Calculated properties

formula & space group & functional & bulk modulus B under hydrostatic conditions [GPa] \\
\hline
α-CoV2O6 & C2/m & r2SCAN+U, under hydrostatic pressure & 32 \\
Fe$_5$Ge$_2$ & C2/m, #12 & r2SCAN+rVV10, under hydrostatic pressure & 147 \\